Q: What does DFT-LDA give for SbSn7 [I-42m]?
A: The density of states within about 0.2 eV of the Fermi energy is 0.463 states/eV per atom.